DFT results

1. rhombohedral ZnSc₂O [R-3m]: HSE06 (remark: without LO-TO splitting) top zone-centre optical mode 392 1/cm